DFT results

Task: estimate the r²SCAN result for NaPuO₅C (P6₃/mmc).
Answer: net magnetization 0.00 μB/atom

Task: estimate the r2SCAN+U result for Ni₂ZnK₃F₉ (P3̄m1).
Answer: net magnetization 0.00 μB/atom

Task: estimate the r2SCAN+U result for AgCoF3 (P-1).
Answer: net magnetization 0.60 μB/atom

Q: What does r2SCAN+rVV10 give for CuIBr₃ (P1̄)?
A: The net magnetization is 0.00 μB/atom.

Task: estimate the r2SCAN+U result for CeTlRb₂Cl₆ (P2₁/c).
Answer: net magnetization 0.10 μB/atom

Q: What does r²SCAN give for AlZnLa₃ (Cmcm)?
A: The net magnetization is 0.23 μB/atom.

Q: What does r²SCAN give for Ga₂Pd₄FeSc (P4/mmm)?
A: The net magnetization is 0.00 μB/atom.

Q: What does r2SCAN+rVV10 give for BiCe₂Rb₃Se₆ (C2/m)?
A: The net magnetization is 0.00 μB/atom.

Task: estimate the r2SCAN+U result for CrLaSbO₆ (Cc).
Answer: net magnetization 0.00 μB/atom

Task: estimate the r²SCAN result for AgGd₅S₈ (I4̄).
Answer: net magnetization 0.50 μB/atom

Q: What does r2SCAN+rVV10 give for URbH₂Br₈ (P1̄)?
A: The net magnetization is 0.08 μB/atom.

Task: estimate the r²SCAN result for Ba2PuRuO6 (Fm-3m).
Answer: net magnetization 0.20 μB/atom

Q: What does r²SCAN give for MnTiP (Pnma)?
A: The net magnetization is 0.67 μB/atom.

Task: estimate the r²SCAN result for CrVTi (Imma).
Answer: net magnetization 0.00 μB/atom

Q: What does r2SCAN+U give for copper ultraphosphate (P1̄)?
A: The net magnetization is 0.06 μB/atom.

Task: estimate the r²SCAN result for Ga₂Co₃MnV₂ (Pn3̄m).
Answer: net magnetization 0.25 μB/atom

Task: estimate the r2SCAN+U result for V₂SiO₄ (Fd3̄m).
Answer: net magnetization 0.00 μB/atom

Task: estimate the r2SCAN+U result for K2AcPu3O12 (C2/m).
Answer: net magnetization 0.17 μB/atom

Q: What does r2SCAN+U give for InMnFrF₆ (Imma)?
A: The net magnetization is 0.00 μB/atom.

Q: What does r²SCAN give for Np₃LiNa₄N₈ (R3̄m)?
A: The net magnetization is 0.00 μB/atom.

Task: estimate the r2SCAN+U result for CaMg14FeO16 (Pmmm).
Answer: net magnetization 0.00 μB/atom

Q: What does r2SCAN+U+rVV10 give for V₃SI₇ (Cm)?
A: The net magnetization is 0.55 μB/atom.

Q: What does r²SCAN give for CuNi₂Co (R3m)?
A: The net magnetization is 0.80 μB/atom.

Task: estimate the r²SCAN result for RuKCsF₆ (Cm).
Answer: net magnetization 0.00 μB/atom

Q: What does r²SCAN give for Ni₁₄CrGe (P4/mmm)?
A: The net magnetization is 0.31 μB/atom.

Q: What does r2SCAN+rVV10 give for IrLa₃As (Cmcm)?
A: The net magnetization is 0.07 μB/atom.

Task: estimate the r²SCAN result for Ir₂BaO₆ (R3).
Answer: net magnetization 0.00 μB/atom

Task: estimate the r²SCAN result for LaBa₂F₈ (Immm).
Answer: net magnetization 0.09 μB/atom

Q: What does r²SCAN give for ZnCo₅Zr₂B₂ (P4/mbm)?
A: The net magnetization is 0.00 μB/atom.

Q: What does r2SCAN+rVV10 give for MnFrP (P4/nmm)?
A: The net magnetization is 0.00 μB/atom.

Task: estimate the r²SCAN result for PdCo₅S₈ (F4̄3m).
Answer: net magnetization 0.07 μB/atom

Q: What does r²SCAN give for MoVAs₂ (Pmc2₁)?
A: The net magnetization is 0.00 μB/atom.